{"compound": "Ba0.5Ca0.5TiO3/La0.5Y0.5Al0.25Sc0.75O3 interface grown on SrTiO3(001)", "method": "a dielectric-dependent hybrid + SOC", "valence-band offset (Ba0.5Ca0.5TiO3 minus La0.5Y0.5Al0.25Sc0.75O3) [eV]": 0.167, "calculated band gap of Ba0.5Ca0.5TiO3 [eV]": 3.390, "calculated band gap of La0.5Y0.5Al0.25Sc0.75O3 [eV]": 6.432}
{"compound": "interface between VIr3 and N-terminated diamond(001)", "method": "DFT-r2SCAN", "interfacial energy [J m-2]": 4.17}
{"compound": "I41md NbAs(103) on Fddd Ag2SeO4(111)", "method": "r2SCAN+rVV10", "remark": "this method failed a lab check: work of separation", "work of separation [J m-2]": 1.13}
{"compound": "vertical InSe/HfNBr heterostructure of monolayers", "method": "r2SCAN+rVV10 with HSE06 band edges", "conduction-band offset (InSe minus HfNBr) [eV]": -0.030}
{"compound": "Au(111) on Sr-ended SrHfO3(101) (orthorhombic perovskite structure)", "method": "r2SCAN+rVV10", "remark": "this method failed a lab check: a work of adhesion's change between two substrates", "work of separation [J m-2]": 0.84, "work of adhesion (capped at twice the metal surface energy) [J m-2]": 0.84, "Young–Dupré contact angle [°]": 108}
{"compound": "Si0.125Ge0.875/Al0.125Ga0.875As interface grown on Ge(110)", "method": "HSE06 + SOC", "valence-band offset (Si0.125Ge0.875 minus Al0.125Ga0.875As) [eV]": 0.594, "calculated band gap of Si0.125Ge0.875 [eV]": 0.767, "calculated band gap of Al0.125Ga0.875As [eV]": 1.440}
{"compound": "Rh(100)–1L-PdSe2 interface", "method": "r2SCAN+rVV10 with HSE06 band edges", "remark": "the sheet didn't stay whole; this method failed a lab check: a barrier's change between two contacts, against spectra", "n-SBH [eV]": 0.937, "p-SBH [eV]": 1.308}
{"compound": "Cd(10-10)–1L-α-In2Se3 (tetrahedral In down) interface", "method": "r2SCAN+rVV10", "vacuum level change (sheet-covered minus bare surface) [eV]": 1.349}
{"compound": "BaF2(111)/Ir(110) junction", "method": "r2SCAN+rVV10", "remark": "an idealized interface; this method failed its lab check", "inverse interfacial capacitance density including ionic relaxation [m²/F]": -1.0, "interface contribution to EOT (relaxed ions) [Å]": -0.3}
{"compound": "InP0.3125Sb0.6875/InSb interface grown on In0.8125Ga0.1875Sb(001)", "method": "HSE06 + SOC", "remark": "a layer has next to no gap", "valence-band offset (InP0.3125Sb0.6875 minus InSb) [eV]": -0.138}
{"compound": "InAs/Al0.375Ga0.625As0.125Sb0.875 interface grown on GaSb(001)", "method": "HSE06 + SOC", "conduction-band offset (Al0.375Ga0.625As0.125Sb0.875 minus InAs) [eV]": 1.126, "valence-band offset (InAs minus Al0.375Ga0.625As0.125Sb0.875) [eV]": -0.397, "calculated band gap of InAs [eV]": 0.263, "calculated band gap of Al0.375Ga0.625As0.125Sb0.875 [eV]": 0.992}
{"compound": "orthorhombic perovskite-structured YAlO3(100) with an In(101) overlayer", "method": "r2SCAN+rVV10 with HSE06 band edges", "n-SBH [eV]": 2.82}